At the r2SCAN on HSE06 geometries level, the Ca-F pair (Ca$_{Zr}$–F$_{O}$) in monoclinic ZrO$_{2}$ (charge 0, spin 1/2, on the O site with 3 Zr at a mean 2.09 Å, about C1 symmetry, nucleus: Zr with 7 O at 1.99 to 2.35 Å, 2.14 Å from the atom with the most spin) (remark: this charge is never the stable one; the isotropic part is numerically unsure by about 3 MHz; the isotropic part lacks core polarization; in a test radical the isotropic part was over 25% off the all-electron value) shows an isotropic ⁹¹Zr HFCC of 10.5 MHz.
According to PBEsol on HSE06 geometries, La on Hf's site in HfZrO4 (Pc) (polar orthorhombic phase, Hf and Zr in alternate (001) planes, charge +1, spin 1, about C1 symmetry, nucleus: Zr with 7 O at 2.03 to 2.28 Å, 8.3 Å from the atom with the most spin) (remark: a lower, rearranged state exists; the defect's images may have set the spin's place; the isotropic part is numerically unsure by about 3 MHz; the isotropic part lacks core polarization) has an isotropic ⁹¹Zr HFCC of -3.98 MHz.